When H2 adsorbed on a full inhibitor layer of CF3COOH (bound by CF3COOH + OH* → C2O2F3* + H2O; 3.4 per nm²) on amorphous SiO2 with 4.1 OH per nm² (1.45 nm² cell) is calculated with transition-state theory on ωB97M-V//r2SCAN+rVV10 (remark: r2SCAN+rVV10 missed its lab check on layers' densities and losses; one patch of a glass that a learned potential made; the slab has a lower form), the Arrhenius activation energy of molecular desorption at 250 °C is 0.02 eV, the log10 of the rate coefficient for molecular desorption in s⁻¹ at 150 °C is 12.3, the log10 of the rate coefficient for molecular desorption in s⁻¹ at 250 °C is 12.4, the log10 of the rate coefficient for molecular desorption in s⁻¹ at 350 °C is 12.5 and the log10 of the rate coefficient for molecular desorption in s⁻¹ at 450 °C is 12.5.
We ran transition-state theory on r2SCAN+rVV10 on dicarbonyl(cyclopentadienyl)(ethyl)ruthenium adsorbed on a full inhibitor layer of butanethiol (bound by BuSH → C4H9S* + ½ H2; 5.6 per nm²), less one molecule per cell, on bare TiN(100) (1.78 nm² cell, gas at 10 Pa) (remark: not checked against measurements; its electronic state is in doubt; the reference layer relaxed to a lower form; with estimated vibrations) and found that its log10 of the equilibrium fractional coverage by the intact molecule at 250 °C, ignoring reactions is -10.1.
We ran r2SCAN+rVV10 on the reaction O-[C3H9Si]* + ZrCl4 → O-ZrCl3* + [C3H9Si]Cl at a full inhibitor layer of (dimethylamino)trimethylsilane (bound by SiMe3(NMe2) + H* → SiC3H9* + C2H7N; 2.5 per nm²), less one molecule per cell, on amorphous HfO2 with 6.7 OH/nm² (A = 1.19 nm² per cell) (remark: one patch of a glass that a learned potential made) and found that its net Bader charge of the reacting O atom at the TS is -1.31 e, its net Bader charge of the reacting Si atom at the TS is 2.88 e, its net Bader charge of the reacting Zr atom at the TS is 2.50 e and its net Bader charge of the reacting Cl atom at the TS is -0.71 e.
We ran transition-state theory on r2SCAN+rVV10 on the reaction Al(iBu)3 → C12H26Al* + H* (by C-H scission; Al(iBu)3 = triisobutylaluminium) at a full inhibitor layer of butanethiol (bound by BuSH → C4H9S* + ½ H2; 6.1 per nm²), less one molecule per cell, on bare W(110) (1.48 nm² cell, gas at 10 Pa) (remark: not checked against measurements; an unconfirmed saddle; assumes that the H is carried off; the reference layer relaxed to a lower form; with estimated vibrations) and found that its log10 of the net rate per site in s⁻¹ at 150 °C, ignoring competing reactions is -8.4, its log10 of the net rate per site in s⁻¹ at 250 °C, ignoring competing reactions is -7.5 and its log10 of the net rate per site in s⁻¹ at 350 °C, ignoring competing reactions is -6.9.
We ran r2SCAN+rVV10 on the reaction Ru(EtCp)2 → C14H17Ru* + H* (by C-H scission; Ru(EtCp)2 = bis(ethylcyclopentadienyl)ruthenium) at a full inhibitor layer of thiophene (bound by thiophene → C4H3S* + ½ H2; 4.7 per nm²), less one molecule per cell, on bare copper(111) (A = 1.48 nm² per cell) (remark: not checked against measurements) and found that its transition-state level, with the zero of energy at the separated reactants is 0.96 eV, its transition-state energy relative to the adsorbed state is 1.92 eV, its TS energy on the inhibited surface relative to that on the uninhibited surface, each at its best site is 1.01 eV and its reaction energy to the adsorbed products, relative to the separated reactants is 0.06 eV.
We ran optB88-vdW//r2SCAN+rVV10 on the reaction HfCp2Me2 → C12H15Hf* + H* (by C-H scission; HfCp2Me2 = bis(cyclopentadienyl)dimethylhafnium) at a full inhibitor layer of butanethiol (bound by BuSH → C4H9S* + ½ H2; 5.7 per nm²), less one molecule per cell, on bare ruthenium(0001) (A = 1.57 nm² per cell) (remark: not checked against measurements; an unconfirmed saddle; the inhibitors move aside, over an unknown barrier) and found that its transition-state level, with the zero of energy at the separated reactants is 1.30 eV, its transition-state energy relative to the adsorbed state is 2.20 eV and its TS energy on the inhibited surface relative to that on the uninhibited surface, each at its best site is 2.27 eV.
We ran r2SCAN+rVV10 on tricarbonyl(2,3-dimethylbutadiene)ruthenium adsorbed on amorphous Al2O3 with 7.2 F per nm² (1.11 nm² cell) (remark: one patch of a glass that a learned potential made; the slab has a lower form) and found that its change in the cell's dipole moment on adsorption (positive if its positive end points outward) is 0.62 e Å, its zero-point vibrational energy correction to E_ads is 0.04 eV and its molar entropy of adsorption (harmonic) at 250 °C and 1 bar is -204 J/(mol K).
When an inhibitor layer of butylphosphonic acid (bound by BuPO3H2 + OH* → PC4H10O3* + H2O) on non-crystalline RuO2 skin on Ru(0001) carrying 3.8 OH groups per nm² (native oxide of ruthenium, modelled) (lateral cell area 1.57 nm², 0.6 molecules per square nanometre) is calculated with r2SCAN+rVV10 (remark: one patch of a glass that a learned potential made; sensitive to the site), the projected vdW area of the molecules per unit surface area, overlaps counted once is 0.24, the diameter of the largest pinhole in the layer is 8.7 Å and the average height of each molecule's highest atom above the surface is 3.4 Å.
When the reaction MoO2Cl2 → MoOCl2* + O* on Mo(110), with half a layer of O in threefold hollows (2×1) (1.12 nm² cell) is calculated with r2SCAN+rVV10 (remark: not checked against measurements), the reaction energy to the adsorbed products, relative to the separated reactants is -2.68 eV.